DFT results

Within scalar-relativistic PBE0, a single gas-phase pair of neutral Na and Tl atoms (lowest electronic state found, head-on collision, by centre-of-mass energy) (remark: not checked against measurements) is found to have a distance of closest approach r0 at E = 300 eV of 0.785 Å, a distance of closest approach r0 at E = 1000 eV of 0.551 Å and a distance of closest approach r0 at E = 3000 eV of 0.3786 Å.
Within scalar-relativistic r²SCAN, a single gas-phase pair of neutral Ar and Te atoms (lowest electronic state found, head-on collision, by centre-of-mass energy) (remark: not checked against measurements) is found to have a distance of closest approach r0 at E = 1 eV of 2.561 Å, a distance of closest approach r0 at E = 3 eV of 2.079 Å, a distance of closest approach r0 at E = 10 eV of 1.735 Å, a distance of closest approach r0 at E = 30 eV of 1.454 Å, a distance of closest approach r0 at E = 100 eV of 1.142 Å and a distance of closest approach r0 at E = 300 eV of 0.853 Å.
a single gas-phase pair of neutral Ca and Hf atoms (lowest electronic state found, head-on collision, by centre-of-mass energy) was studied in scalar-relativistic CCSD(T) (remark: not checked against measurements), where its distance of closest approach r0 at E = 300 eV equals 0.838 Å and its distance of closest approach r0 at E = 1000 eV equals 0.605 Å.
a single gas-phase pair of neutral Ar and Ba atoms (lowest electronic state found, head-on collision, by centre-of-mass energy) was studied in scalar-relativistic CCSD(T) (remark: not checked against measurements), where its distance of closest approach r0 at E = 1000 eV equals 0.601 Å and its distance of closest approach r0 at E = 3000 eV equals 0.4093 Å.
a single gas-phase pair of neutral N and Na atoms (lowest electronic state found, head-on collision, by centre-of-mass energy) was studied in scalar-relativistic Hartree-Fock (remark: not checked against measurements), where its distance of closest approach r0 at E = 1 eV equals 1.901 Å, its distance of closest approach r0 at E = 3 eV equals 1.587 Å, its distance of closest approach r0 at E = 10 eV equals 1.273 Å, its distance of closest approach r0 at E = 30 eV equals 0.920 Å, its distance of closest approach r0 at E = 100 eV equals 0.643 Å and its distance of closest approach r0 at E = 300 eV equals 0.453 Å.
a single gas-phase pair of neutral V and In atoms (lowest electronic state found, head-on collision, by centre-of-mass energy) was studied in scalar-relativistic r²SCAN (remark: not checked against measurements; r2SCAN's free V atom has a configuration that isn't the lowest in CCSD(T)), where its distance of closest approach r0 at E = 1 eV equals 2.025 Å, its distance of closest approach r0 at E = 3 eV equals 1.894 Å, its distance of closest approach r0 at E = 10 eV equals 1.664 Å, its distance of closest approach r0 at E = 30 eV equals 1.398 Å and its distance of closest approach r0 at E = 100 eV equals 1.101 Å.
Within scalar-relativistic LDA, a single gas-phase pair of neutral Nb and Mo atoms (lowest electronic state found, head-on collision, by centre-of-mass energy) (remark: not checked against measurements) is found to have a distance of closest approach r0 at E = 1000 eV of 0.664 Å and a distance of closest approach r0 at E = 3000 eV of 0.4723 Å.
a free pair of neutral iron atoms (lowest electronic state found, head-on collision, by centre-of-mass energy) was studied in scalar-relativistic MP2 (remark: not checked against measurements), where its distance of closest approach r0 at E = 100 eV equals 0.892 Å, its distance of closest approach r0 at E = 300 eV equals 0.700 Å, its distance of closest approach r0 at E = 1000 eV equals 0.514 Å and its distance of closest approach r0 at E = 3000 eV equals 0.3599 Å.
a single gas-phase pair of neutral Ga and Tc atoms (lowest electronic state found, head-on collision, by centre-of-mass energy) was studied in scalar-relativistic CCSD(T) (remark: not checked against measurements), where its distance of closest approach r0 at E = 1 eV equals 1.882 Å, its distance of closest approach r0 at E = 3 eV equals 1.775 Å, its distance of closest approach r0 at E = 10 eV equals 1.584 Å, its distance of closest approach r0 at E = 30 eV equals 1.354 Å, its distance of closest approach r0 at E = 100 eV equals 1.079 Å and its distance of closest approach r0 at E = 300 eV equals 0.838 Å.
Within scalar-relativistic MP2, a single gas-phase pair of neutral C and Ar atoms (lowest electronic state found, head-on collision, by centre-of-mass energy) (remark: not checked against measurements) is found to have a distance of closest approach r0 at E = 1 eV of 1.816 Å, a distance of closest approach r0 at E = 3 eV of 1.496 Å, a distance of closest approach r0 at E = 10 eV of 1.204 Å, a distance of closest approach r0 at E = 30 eV of 0.977 Å, a distance of closest approach r0 at E = 100 eV of 0.743 Å and a distance of closest approach r0 at E = 300 eV of 0.510 Å.
Within scalar-relativistic MP2, an isolated pair of neutral Ti and Tc atoms (lowest electronic state found, head-on collision, by centre-of-mass energy) (remark: not checked against measurements) is found to have a distance of closest approach r0 at E = 100 eV of 0.992 Å, a distance of closest approach r0 at E = 1000 eV of 0.584 Å and a distance of closest approach r0 at E = 3000 eV of 0.4018 Å.
Within scalar-relativistic MP2, a single gas-phase pair of neutral Pd and Cs atoms (lowest electronic state found, head-on collision, by centre-of-mass energy) (remark: not checked against measurements; less sure, as one determinant describes the pair poorly) is found to have a distance of closest approach r0 at E = 1000 eV of 0.726 Å.
a single gas-phase pair of neutral C and V atoms (lowest electronic state found, head-on collision, by centre-of-mass energy) was studied in scalar-relativistic LDA (remark: not checked against measurements), where its distance of closest approach r0 at E = 1 eV equals 1.159 Å, its distance of closest approach r0 at E = 3 eV equals 1.120 Å, its distance of closest approach r0 at E = 10 eV equals 1.025 Å, its distance of closest approach r0 at E = 30 eV equals 0.887 Å, its distance of closest approach r0 at E = 100 eV equals 0.699 Å and its distance of closest approach r0 at E = 300 eV equals 0.520 Å.
Within scalar-relativistic MP2, an isolated pair of neutral C and Sr atoms (lowest electronic state found, head-on collision, by centre-of-mass energy) (remark: not checked against measurements) is found to have a distance of closest approach r0 at E = 1 eV of 1.708 Å, a distance of closest approach r0 at E = 3 eV of 1.522 Å, a distance of closest approach r0 at E = 10 eV of 1.288 Å, a distance of closest approach r0 at E = 30 eV of 1.064 Å, a distance of closest approach r0 at E = 100 eV of 0.825 Å and a distance of closest approach r0 at E = 300 eV of 0.602 Å.
Within scalar-relativistic r²SCAN, a single gas-phase pair of neutral Ca and In atoms (lowest electronic state found, head-on collision, by centre-of-mass energy) (remark: not checked against measurements) is found to have a distance of closest approach r0 at E = 1 eV of 2.260 Å, a distance of closest approach r0 at E = 3 eV of 2.054 Å, a distance of closest approach r0 at E = 10 eV of 1.742 Å, a distance of closest approach r0 at E = 30 eV of 1.434 Å, a distance of closest approach r0 at E = 100 eV of 1.106 Å and a distance of closest approach r0 at E = 300 eV of 0.835 Å.
Within scalar-relativistic Hartree-Fock, a single gas-phase pair of neutral Be and Xe atoms (lowest electronic state found, head-on collision, by centre-of-mass energy) (remark: not checked against measurements) is found to have a distance of closest approach r0 at E = 1 eV of 2.621 Å, a distance of closest approach r0 at E = 3 eV of 2.026 Å, a distance of closest approach r0 at E = 10 eV of 1.550 Å, a distance of closest approach r0 at E = 30 eV of 1.218 Å, a distance of closest approach r0 at E = 100 eV of 0.864 Å and a distance of closest approach r0 at E = 300 eV of 0.607 Å.
Within scalar-relativistic MP2, a single gas-phase pair of neutral S and Ca atoms (lowest electronic state found, head-on collision, by centre-of-mass energy) (remark: not checked against measurements) is found to have a distance of closest approach r0 at E = 3000 eV of 0.2909 Å.
a single gas-phase pair of neutral Cr and Pd atoms (lowest electronic state found, head-on collision, by centre-of-mass energy) was studied in scalar-relativistic CCSD(T) (remark: not checked against measurements; less sure, as one determinant describes the pair poorly), where its distance of closest approach r0 at E = 1 eV equals 1.786 Å, its distance of closest approach r0 at E = 3 eV equals 1.681 Å and its distance of closest approach r0 at E = 10 eV equals 1.501 Å.
a single gas-phase pair of neutral Sn and Os atoms (lowest electronic state found, head-on collision, by centre-of-mass energy) was studied in scalar-relativistic Hartree-Fock (remark: not checked against measurements), where its distance of closest approach r0 at E = 300 eV equals 0.999 Å, its distance of closest approach r0 at E = 1000 eV equals 0.749 Å and its distance of closest approach r0 at E = 3000 eV equals 0.552 Å.
a single gas-phase pair of neutral In and Ir atoms (lowest electronic state found, head-on collision, by centre-of-mass energy) was studied in scalar-relativistic LDA (remark: not checked against measurements; lacks spin-orbit coupling, which matters here), where its distance of closest approach r0 at E = 1 eV equals 1.901 Å, its distance of closest approach r0 at E = 3 eV equals 1.840 Å, its distance of closest approach r0 at E = 10 eV equals 1.694 Å, its distance of closest approach r0 at E = 30 eV equals 1.492 Å and its distance of closest approach r0 at E = 100 eV equals 1.235 Å.
an isolated pair of neutral Y and Ba atoms (lowest electronic state found, head-on collision, by centre-of-mass energy) was studied in scalar-relativistic ωB97M-V (remark: not checked against measurements), where its distance of closest approach r0 at E = 1 eV equals 2.520 Å, its distance of closest approach r0 at E = 3 eV equals 2.235 Å, its distance of closest approach r0 at E = 10 eV equals 1.923 Å, its distance of closest approach r0 at E = 30 eV equals 1.617 Å, its distance of closest approach r0 at E = 100 eV equals 1.278 Å and its distance of closest approach r0 at E = 300 eV equals 0.979 Å.
a single gas-phase pair of neutral H and Te atoms (lowest electronic state found, head-on collision, by centre-of-mass energy) was studied in scalar-relativistic LDA (remark: not checked against measurements), where its distance of closest approach r0 at E = 1000 eV equals 0.2061 Å and its distance of closest approach r0 at E = 3000 eV equals 0.1101 Å.
Within scalar-relativistic LDA, an isolated pair of neutral Li and Tc atoms (lowest electronic state found, head-on collision, by centre-of-mass energy) (remark: not checked against measurements) is found to have a distance of closest approach r0 at E = 1000 eV of 0.3178 Å and a distance of closest approach r0 at E = 3000 eV of 0.1841 Å.
Within scalar-relativistic Hartree-Fock, a single gas-phase pair of neutral Cl and Rh atoms (lowest electronic state found, head-on collision, by centre-of-mass energy) (remark: not checked against measurements) is found to have a distance of closest approach r0 at E = 1 eV of 1.823 Å, a distance of closest approach r0 at E = 3 eV of 1.723 Å, a distance of closest approach r0 at E = 10 eV of 1.520 Å, a distance of closest approach r0 at E = 30 eV of 1.283 Å, a distance of closest approach r0 at E = 100 eV of 1.016 Å and a distance of closest approach r0 at E = 300 eV of 0.797 Å.